- Hf2VMoGa2 (P-4m2): DFT-LDA (remark: doubtful: it includes the strain energy of another functional's geometry) energy of mixing ΔE_mix (reference states: HfVGa and HfMoGa, both in space group P4/nmm) -30.02 meV/atom